Computed values

Ga$_{2}$SbTeSe$_{3}$ (Cm) by PET-MAD-S 1.6 (machine-learned potential) → formation energy from the elements -0.39 eV atom⁻¹
SnGa$_{2}$MgAs$_{4}$ (I-42m) by optB86b-vdW → formation energy from the elements -0.29 eV atom⁻¹
PbGe2 (P-3m1) by GGA-PBEsol → formation energy from the elements 0.22 eV atom⁻¹
AlZr$_{4}$Ge (I422) by SCAN+rVV10 → formation energy from the elements -0.63 eV atom⁻¹
Zn$_{2}$Pt$_{2}$AgLa (Cccm) by r2SCAN+SOC → formation energy from the elements -0.67 eV atom⁻¹
Sr$_{4}$SSe$_{3}$ (R-3m) by GGA-PBEsol → formation energy from the elements -2.11 eV atom⁻¹
PbHg$_{3}$Se$_{4}$ (P-43m) by HSE → formation energy from the elements -0.31 eV atom⁻¹
Mo$_{3}$TiS$_{6}$Te$_{2}$ (P3m1) by rVV10 → formation energy from the elements -0.80 eV atom⁻¹
Ga$_{2}$PdCaSi (Imm2) by GGA-PBEsol → formation energy from the elements -0.61 eV atom⁻¹
Ga$_{4}$Sb$_{3}$P (P-43m) by MS-PBEl → formation energy from the elements -0.16 eV atom⁻¹
Fr2Li3I2Br3 (C2/m) by r²SCAN → formation energy from the elements -1.81 eV atom⁻¹
LiNaTe (P4/nmm) by PBEsol+D3(BJ) → formation energy from the elements -1.04 eV atom⁻¹
NaFeO6I (P312) by GGA-PBEsol → formation energy from the elements -1.01 eV atom⁻¹
V$_{2}$CdMgO$_{7}$ (C2) by SCAN (remark: doubtful: it includes the strain energy of another functional's geometry) → formation energy from the elements -2.50 eV atom⁻¹
Al$_{3}$Ru$_{2}$ (P-3m1) by RPA@r2SCAN → formation energy from the elements -0.42 eV atom⁻¹
LaBa$_{3}$O$_{4}$ (I4/mmm) by OFR2 (remark: doubtful: it includes the strain energy of another functional's geometry) → formation energy from the elements -2.72 eV atom⁻¹
SrKAs (F-43m) by MS2 → formation energy from the elements -0.78 eV atom⁻¹
TaNb5N6 (P-6) by PET-OMat-S (machine-learned potential) → formation energy from the elements -1.09 eV atom⁻¹
Sr2RuGaN (P4/mmm) by SevenNet-l3i5 (machine-learned potential) → formation energy from the elements -0.28 eV atom⁻¹
Pt$_{2}$Ti (Cmcm) by GGA-PBEsol → formation energy from the elements -0.87 eV atom⁻¹
LiNiYSi$_{2}$ (I-4m2) by mBEEF → formation energy from the elements -0.64 eV atom⁻¹
In$_{2}$NaRbSi$_{2}$ (P4mm) by vdW-DF2 → formation energy from the elements 0.07 eV atom⁻¹
SrNiSi (P4/nmm) by r²SCAN → formation energy from the elements -0.52 eV atom⁻¹
Sc3C2 (P-3m1) by OFR2 → formation energy from the elements -0.62 eV atom⁻¹
RhLa$_{2}$C (Immm) by mBEEF (remark: doubtful: it includes the strain energy of another functional's geometry) → formation energy from the elements -0.41 eV atom⁻¹
B2CTe (I-42d) by GGA-PBEsol → formation energy from the elements 0.45 eV atom⁻¹
CdHg$_{3}$Se$_{2}$Te$_{2}$ (R3m) by r²SCAN → formation energy from the elements -0.32 eV atom⁻¹
HgGePAs (I2$_{1}$2$_{1}$2$_{1}$) by r²SCAN → formation energy from the elements 0.00 eV atom⁻¹
PtTiZrSe$_{6}$ (P3m1) by HSE06+D3(BJ) → formation energy from the elements -1.08 eV atom⁻¹
GaAg$_{2}$BaGe (I4mm) by LDA → formation energy from the elements -0.40 eV atom⁻¹
SrPH (R3m) by PET-OMat-S (machine-learned potential) → formation energy from the elements -0.77 eV atom⁻¹
CuAuZnSiSe4 (I-4, No. 82) by PET-MAD-S 1.6 (machine-learned potential) → formation energy from the elements -0.38 eV atom⁻¹